Simulation summary

Crystal; Case; Theory; Remark; Adsorption energy before reaction (negative if bound) [eV]; Reaction energy from separated reactants to separated products [eV]; ΔE_rxn from the separated reactants to the adsorbed products, prior to desorption [eV]
hydroxylated α-cristobalite SiO2(101) with 4.9 single silanols per nm²; "reaction O-Co(C5H5)* + H2 → O-CoH* + CpH (co-reactant's ligand exchange; following O-H* + CoCp2 → O-Co(C5H5)* + CpH; the grafted Co is bonded to one O and one OH of the surface), 1.63 nm² surface cell"; RPBE//r2SCAN+rVV10; "not checked against measurements; its electronic state is in doubt; the reference surface isn't in its lowest form"; -0.30; 1.06; 0.27